Computed values

| formula | symmetry | system | theory | remark | result |
|---|---|---|---|---|---|
| rhombohedral GeSbSe3 | R-3 | - | r²SCAN+D3(BJ) | - | C13 12.43 GPa; C33 29.51 GPa; C44 10.09 GPa; ν_VRH 0.271 |
| cubic PdTiBa2O6 | Fm-3m | - | r2SCAN | without LO-TO splitting | highest-frequency Γ mode without LO–TO splitting 716 1/cm |
| tetragonal InMoHf2 | P4/mmm | at 4 GPa | PBEsol | without LO-TO splitting | highest-frequency Γ mode without LO–TO splitting 203 1/cm |
| tetragonal SnGe4C | I-4m2 | at 3 GPa | PBEsol | - | lowest zone-centre optic mode frequency (negative when imaginary) 39.87 1/cm |
| Hf4Ga3Si5 | Cm | - | r2SCAN | - | average volume per atom 16.8 Å^3/atom |
| tetragonal SnMnN2 | I-42d | on the lattice of ZnSnN2 | HSE06 | - | net magnetization 1.25 Bohr magnetons per atom |
| monoclinic MoWSnS6 | Cm | - | r²SCAN+D3(BJ) | - | average volume per atom 19.6 Å^3/atom |
| GaBr2I | C2/m | at 2 GPa | MGGAC | - | theoretical band-gap energy 3.85 eV |
| rhombohedral CuNi2PdSc4 | R-3m | +1% biaxial strain in the (10-10) plane, other dimensions held | optB86b-vdW | - | theoretical band-gap energy 0.00 eV |
| rhombohedral AlBiO3 | - | - | PBEsol | - | average volume per atom 11.0 Å^3/atom |
| monoclinic MoZrS4 | Pm | - | MN12-SX | doubtful | theoretical band-gap energy 0.28 eV |
| monoclinic tetraarsenic pentasulfide | P21/m | at 1 GPa | HSE06+D3(BJ) | - | theoretical direct gap E_g,dir 2.640 eV |